AgAlS2 (110) on ZnGeP2 (110) by r2SCAN+rVV10 => separation work 1.58 J/m^2, minimum film–substrate interatomic distance 2.30 angstrom, potential step due to the interface dipole 0.05 eV
Cmcm YGe3(010) on Fm-3m LiH(100) by r2SCAN+rVV10 (remark: this method failed a lab check: work of separation) => separation work 0.64 J/m^2
F-43m BeSe(110) on I-42d CuGaS2(110) by r2SCAN+rVV10 => separation work 1.39 J/m^2, minimum film–substrate interatomic distance 2.07 angstrom, potential step due to the interface dipole -0.03 eV
Cmcm ZrSi2(001) on R-3c In5Cl9(01-12) by r2SCAN+rVV10 (remark: this method failed a lab check: work of separation) => separation work 0.77 J/m^2
ZrB2 (10-11) on Ti (0001) by r2SCAN+rVV10 => separation work 4.56 J/m^2, shortest distance across the interface 2.30 angstrom, Φ(ZrB2) − Φ(Ti) -0.63 eV
CdSnP2 (110) on cubic CuI (110) by r2SCAN+rVV10 => separation work 1.01 J/m^2, minimum film–substrate interatomic distance 2.19 angstrom, potential step due to the interface dipole 0.13 eV
CaZn2As2 (0001) on hexagonal MoS2 (0001) by r2SCAN+rVV10 => separation work 0.38 J/m^2, shortest distance across the interface 2.76 angstrom, interfacial dipole shift 0.05 eV
SrGa4 (112) on SnO (001) by r2SCAN+rVV10 (remark: this method failed a lab check: work of separation) => separation work 0.49 J/m^2
spinel-type ZnGa2O4 (001)/Ag (111) interface by r2SCAN+rVV10 (remark: this method failed a lab check: a work of adhesion's change between two substrates) => ideal work of separation (W_sep) 1.00 J/m^2, work of adhesion (lesser of the work of separation and twice the metal surface energy) 1.00 J/m^2, equilibrium contact angle 101 degrees
ScAl3 (110) on cubic La2O3 (110) by r2SCAN+rVV10 (remark: this method failed a lab check: work of separation) => separation work 1.83 J/m^2
NiSi (111) on Pd16S7 (110) by r2SCAN+rVV10 => separation work 3.29 J/m^2, shortest distance across the interface 2.16 angstrom, Φ(NiSi) − Φ(Pd16S7) -0.35 eV
hexagonal MoS2 (0001) on BiOF (001) by r2SCAN+rVV10 => separation work 0.39 J/m^2, shortest distance across the interface 3.10 angstrom, interfacial dipole shift -0.06 eV